DFT results

compound	system	method	remark	isotropic component of the ¹⁷⁷Hf hyperfine tensor [MHz]	dipolar ¹⁷⁷Hf hyperfine coupling constant T (A∥ = a_iso + 2T) [MHz]
baddeleyite-type hafnium(IV) oxide	Nb–O complex (Nb_Hf–O_i), charge 0, spin 1/2, about C1 symmetry, nucleus: Hf with 8 O at 2.04 to 2.36 Å, 2.18 Å from the atom with the most spin	DD-PBE0 on HSE06 geometries	this charge is never the stable one; the isotropic part lacks core polarization	-20.2	-0.66